dissociation of adsorbed SiH2CH2CHCH2 into adsorbed SiHCH2CHCH2 and H on the Co/Si-terminated CoSi(100) surface by optB88-vdW//rev-vdW-DF2 (remark: not checked against measurements) -> reaction energy relative to isolated adsorbed species, without coadsorbate interactions 0.28 eV
indium gallium zinc oxide (InGaZnO4) (P2/m), Al at the Zn position adjacent to N at the O position (Al_Zn–N_O), Ga and Zn ordered in rows, charge +1, spin 1/2, on the O site with 2 Ga and 2 Zn at a mean 2.03 Å, about Cs symmetry, nucleus: O with 2 Ga at 1.92 Å, 1 Zn at 2.03 Å and 1 Al at 2.22 Å, 2.79 Å from the atom with the most spin by HSE06 -> Fermi contact hyperfine coupling a_iso of ¹⁷O -15.5 MHz, A_dip(¹⁷O) (A∥ = A_iso + 2A_dip) -4.45 MHz, nuclear quadrupole coupling constant of ¹⁷O 3.81 MHz, asymmetry parameter η 0.54, ∫(ρ↑ − ρ↓) dV over the atom's Voronoi cell 0.024 electrons, PAW-sphere s spin population of the atom 0.002 electrons
clean (111) facet of Cu, bis(ethylcyclopentadienyl)ruthenium adsorbed on a full inhibitor layer of hexafluoroacetylacetone (enol) (bound by Hhfac → C5HO2F6* + ½ H2; 2.7 per nm²), less one molecule per cell,, supercell area of 1.48 nm² by transition-state theory on optB88-vdW//r2SCAN+rVV10 (remark: not checked against measurements; the inhibitors move aside, over an unknown barrier; with estimated vibrations) -> Arrhenius activation energy for molecular desorption (250 °C) 1.40 eV, log10 of the molecular desorption rate constant in s⁻¹ at 150 °C 1.5, log10 of the molecular desorption rate constant in s⁻¹ at 250 °C 4.7, log10 of the molecular desorption rate constant in s⁻¹ at 350 °C 6.9
wurtzite Al0.67Sc0.33N with B on 8.33% of the cation sites, stress-free, one quasi-random Al28Sc16B4N48 cell by HSE06 (remark: not checked against measurements) -> cell length a 3.246 Å, c-axis lattice constant 4.923 Å
reaction of [As(OH)3] with C6H6O2 in water to give [As(C6H4O2)(OH)] and 2 H2O, ligand, in any protonation state: catecholate by ωB97M-V/SMD//B3LYP-D4 with 12 explicit outer waters (remark: not checked against measurements, and ωB97M-V/SMD's mean absolute error on binding constants is 1.8 log units; a structure keeps a stray imaginary mode) -> log_10 K (25 °C) -1.0, standard Gibbs free energy of reaction at 25 °C 6.0 kJ mol⁻¹
amorphous Al2O3 with 7.2 OH per 100 Å² of surface, reaction O-H* + MoCl5 → O-MoCl4* + HCl at a full inhibitor layer of HCOOH (bound by HCOOH + OH* → CHO2* + H2O; 4.5 per nm²), less one molecule per cell,, in-plane cell area 1.11 nm², pressure of the gas 10 Pa by transition-state theory on HSE06-D3(BJ)//r2SCAN+rVV10 (remark: not checked against measurements; one patch of a glass that a learned potential made; the slab has a lower form; with estimated vibrations) -> log10 of net reaction events per site per second at 250 °C, disregarding competing reactions -7.2, log10 of net reaction events per site per second at 400 °C, disregarding competing reactions -4.1, log10 of net reaction events per site per second at 550 °C, disregarding competing reactions -3.4
rutile SnO2 (P42/mnm), Au at the Sn position (Au_Sn), atoms exchanged with reservoirs of the pure elements by HSE06 (remark: a lower state may be missing; not checked against measurements) -> formation energy with the Fermi level at midgap 6.53 eV, preferred defect charge q with the electron chemical potential at mid-gap 1 e, defect formation energy at the valence band maximum (q = +1) 5.09 eV, defect formation energy at the valence band maximum (q = 0) 6.97 eV, defect formation energy at the valence band maximum (q = -1) 9.54 eV
wurtzite AlN (P63mc), Cd on Al's site, net spin 1 μB at charge 0 and 0 μB at charge -1 by r2SCAN (remark: such values missed their lab check) -> relaxation energy in charge state 0, from the equilibrium geometry of charge state -1 0.41 eV, Huang-Rhys parameter for charge state 0, from the relaxed geometry of charge state -1 7.6, effective phonon energy at charge 0, 0/-1 configuration coordinate 36 meV, relaxation energy in charge state -1, from the equilibrium geometry of charge state 0 0.50 eV, Huang-Rhys parameter for charge state -1, from the relaxed geometry of charge state 0 8.9, effective phonon energy at charge -1, 0/-1 configuration coordinate 42 meV